First-principles data

Bi3Sr2 (Pnna), r²SCAN geometry, cell setting with c < b < a; HSE06 + Boltzmann transport with a constant relaxation time (remark: the same calculation in r2SCAN missed its lab check on Hall coefficients for a constant mean free path; without dispersion, so weakly bound layers or chains may lie too far apart; so anisotropic that a polycrystal's value can lie far from the mean); ordinary weak-field Hall coefficient at 295 K (negative if electron-like) (field along a) 3.32 ×10⁻¹⁰ m³/C; ordinary weak-field Hall coefficient at 295 K (negative if electron-like) (field along b) -13.8 ×10⁻¹⁰ m³/C; ordinary weak-field Hall coefficient at 295 K (negative if electron-like) (field along c) -11.8 ×10⁻¹⁰ m³/C; ordinary weak-field Hall coefficient at 295 K (negative if electron-like) (averaged over directions) -7.43 ×10⁻¹⁰ m³/C
SnAgLi2 (F-43m), structure optimized with r2SCAN; r2SCAN + Boltzmann transport with a constant mean free path (remark: this method missed its lab check); ordinary weak-field Hall coefficient at 295 K (negative if electron-like) 2.41 ×10⁻¹⁰ m³/C
InLa2Ge2 (P4/mbm), structure optimized with r2SCAN; HSE06 + Boltzmann transport with a constant mean free path (remark: the same calculation in r2SCAN missed its lab check; the mean Hall coefficient's sign depends on the scattering that is assumed; so anisotropic that a polycrystal's value can lie far from the mean); ordinary weak-field Hall coefficient at 295 K (negative if electron-like) (field along a) -0.892 ×10⁻¹⁰ m³/C; ordinary weak-field Hall coefficient at 295 K (negative if electron-like) (field along c) 5.37 ×10⁻¹⁰ m³/C; ordinary weak-field Hall coefficient at 295 K (negative if electron-like) (averaged over directions) 1.20 ×10⁻¹⁰ m³/C
Ru5Si3 (Pbam), r2SCAN structure, axes c < a < b; LAK + Boltzmann transport with a constant relaxation time (remark: the same calculation in r2SCAN missed its lab check on Hall coefficients for a constant mean free path; the mean Hall coefficient's sign depends on the scattering that is assumed; so anisotropic that a polycrystal's value can lie far from the mean); ordinary weak-field Hall coefficient at 295 K (negative if electron-like) (field along a) -0.501 ×10⁻¹⁰ m³/C; ordinary weak-field Hall coefficient at 295 K (negative if electron-like) (field along b) 0.588 ×10⁻¹⁰ m³/C; ordinary weak-field Hall coefficient at 295 K (negative if electron-like) (field along c) -3.03 ×10⁻¹⁰ m³/C; ordinary weak-field Hall coefficient at 295 K (negative if electron-like) (averaged over directions) -0.979 ×10⁻¹⁰ m³/C
cuprous phosphide (Cu3P) (P6_3cm), structure optimized with r2SCAN; PBEsol + Boltzmann transport with a constant mean free path (remark: the same calculation in r2SCAN missed its lab check; a component's sign depends on the scattering that is assumed); ordinary weak-field Hall coefficient at 295 K (negative if electron-like) (field along a) 22.5 ×10⁻¹⁰ m³/C; ordinary weak-field Hall coefficient at 295 K (negative if electron-like) (field along c) 89.8 ×10⁻¹⁰ m³/C; ordinary weak-field Hall coefficient at 295 K (negative if electron-like) (averaged over directions) 44.9 ×10⁻¹⁰ m³/C
InRhLu (Pnma), r2SCAN-relaxed structure, b < a < c; HSE06 + Boltzmann transport with a constant mean free path (remark: the same calculation in r2SCAN missed its lab check; so anisotropic that a polycrystal's value can lie far from the mean); ordinary weak-field Hall coefficient at 295 K (negative if electron-like) (field along a) 4.26 ×10⁻¹⁰ m³/C; ordinary weak-field Hall coefficient at 295 K (negative if electron-like) (field along b) 3.40 ×10⁻¹⁰ m³/C; ordinary weak-field Hall coefficient at 295 K (negative if electron-like) (field along c) 2.38 ×10⁻¹⁰ m³/C; ordinary weak-field Hall coefficient at 295 K (negative if electron-like) (averaged over directions) 3.35 ×10⁻¹⁰ m³/C
La5B2N6 (C2/m), r2SCAN structure, axes b < c < a; r2SCAN + SOC + Boltzmann transport with a constant mean free path (remark: the same calculation in r2SCAN missed its lab check; so anisotropic that a polycrystal's value can lie far from the mean); ordinary weak-field Hall coefficient at 295 K (negative if electron-like) (averaged over directions) -23.0 ×10⁻¹⁰ m³/C
CrSi2-type tantalum digermanide, structure optimized with r2SCAN; PBEsol + Boltzmann transport with a constant relaxation time (remark: the same calculation in r2SCAN missed its lab check on Hall coefficients for a constant mean free path); ordinary weak-field Hall coefficient at 295 K (negative if electron-like) (field along a) 1.57 ×10⁻¹⁰ m³/C; ordinary weak-field Hall coefficient at 295 K (negative if electron-like) (field along c) 0.114 ×10⁻¹⁰ m³/C; ordinary weak-field Hall coefficient at 295 K (negative if electron-like) (averaged over directions) 1.08 ×10⁻¹⁰ m³/C
SrCu4As2 (R-3m), r2SCAN structure; LAK + Boltzmann transport with a constant relaxation time (remark: the same calculation in r2SCAN missed its lab check on Hall coefficients for a constant mean free path); ordinary weak-field Hall coefficient at 295 K (negative if electron-like) (field along a) -9.88 ×10⁻¹⁰ m³/C; ordinary weak-field Hall coefficient at 295 K (negative if electron-like) (field along c) 16.0 ×10⁻¹⁰ m³/C; ordinary weak-field Hall coefficient at 295 K (negative if electron-like) (averaged over directions) -1.25 ×10⁻¹⁰ m³/C
Zr5CuBi3 (P63/mcm), r2SCAN structure; LAK + Boltzmann transport with a constant mean free path (remark: the same calculation in r2SCAN missed its lab check; so anisotropic that a polycrystal's value can lie far from the mean); ordinary weak-field Hall coefficient at 295 K (negative if electron-like) (field along a) 3.50 ×10⁻¹⁰ m³/C; ordinary weak-field Hall coefficient at 295 K (negative if electron-like) (field along c) -7.86 ×10⁻¹⁰ m³/C; ordinary weak-field Hall coefficient at 295 K (negative if electron-like) (averaged over directions) -0.282 ×10⁻¹⁰ m³/C
Chevrel phase Mo6CaS8, structure optimized with r2SCAN; PBEsol + Boltzmann transport with a constant relaxation time (remark: the same calculation in r2SCAN missed its lab check on Hall coefficients for a constant mean free path); ordinary weak-field Hall coefficient at 295 K (negative if electron-like) (field along a) 3.97 ×10⁻¹⁰ m³/C; ordinary weak-field Hall coefficient at 295 K (negative if electron-like) (field along c) 3.29 ×10⁻¹⁰ m³/C; ordinary weak-field Hall coefficient at 295 K (negative if electron-like) (averaged over directions) 3.74 ×10⁻¹⁰ m³/C
NiLuC2 (Amm2), relaxed using the r2SCAN functional, a the shortest axis and c the longest; PBEsol + Boltzmann transport with a constant relaxation time (remark: the same calculation in r2SCAN missed its lab check on Hall coefficients for a constant mean free path; the lattice has imaginary phonons at 295 K in one or more functionals; a component's sign depends on the scattering that is assumed; so anisotropic that a polycrystal's value can lie far from the mean); ordinary weak-field Hall coefficient at 295 K (negative if electron-like) (field along a) 33.3 ×10⁻¹⁰ m³/C; ordinary weak-field Hall coefficient at 295 K (negative if electron-like) (field along b) 0.978 ×10⁻¹⁰ m³/C; ordinary weak-field Hall coefficient at 295 K (negative if electron-like) (field along c) 1.36 ×10⁻¹⁰ m³/C; ordinary weak-field Hall coefficient at 295 K (negative if electron-like) (averaged over directions) 11.9 ×10⁻¹⁰ m³/C